First-principles data

Q: What does LAK on r2SCAN geometries give for a Zn atom (bonded to 4 O at 1.86 to 2.13 Å) in a-InGaZnO4 (low density, 4.75 g/cc) (melt-quench model no. 5, without defects) (remark: such values missed their lab check; a learned potential made the glass)?
A: The ⁶⁷Zn quadrupole coupling constant (C_Q) is -39.8 MHz.